First-principles data

Compound & System & Theory & Remark & Core-level Ru 3d5/2 binding energy (from the Fermi level, calibrated to one measured line) [eV] & Core-level Ru 3d5/2 binding-energy shift (relative to the substrate's own line) [eV] \\
\hline
Ru(0001), with a quarter layer of O in hcp hollows (2×2) & surface Ru atom (bonded to O and 9 Ru, and to Cl of the adsorbate; 1.1 Å below the adsorbate-free surface's top heavy atom; one of 6 alike) beside reacted GaCl3 (split into ClGa (on Ru) and 2 × Cl (on Ru)), coverage 0.99 per nm² & PBEsol ΔSCF on r2SCAN+rVV10 geometries & its lab check passed, but had no case like this; other products may be lower & 280.24 & 0.25 \\